{"formula": "Mg3Cu2Zn2P4", "sg": "P-3m1", "xc": "DFT (r2SCAN)", "heat of formation [eV atom⁻¹]": -0.5}
{"formula": "Ba1 Cs1 Sb1 Se4", "sg": "P21/m, #11", "xc": "r2SCAN+rVV10", "principal component of the electric field gradient at the cesium site [×10²¹ V/m²]": -4.43, "asymmetry parameter of the electric field gradient at Cs": 0.98, "unsigned quadrupole coupling constant (QCC) of Cs [MHz]": 0.367, "max. NQR freq. (Cs) [MHz]": 0.070, "principal component of the electric field gradient at the barium site [×10²¹ V/m²]": -5.48, "asymmetry parameter of the electric field gradient at Ba": 0.45}
{"formula": "Y3Sc2Al3", "sg": "Immm", "xc": "DFT (r2SCAN)", "absorptive part of the interband relative permittivity at 3 eV": 15, "absorptive part of the interband relative permittivity at 5 eV": 5.1}
{"formula": "Sr2CaPt7Al2", "sg": "R-3m", "xc": "DFT (r2SCAN)", "principal component of the electric field gradient at the strontium site [×10²¹ V/m²]": 0.11, "asymmetry parameter of the electric field gradient at Sr": 0.00, "unsigned quadrupole coupling constant (QCC) of Sr [MHz]": 0.843, "max. NQR freq. (Sr) [MHz]": 0.140, "principal component of the electric field gradient at the calcium site [×10²¹ V/m²]": 1.90, "asymmetry parameter of the electric field gradient at Ca": 0.00}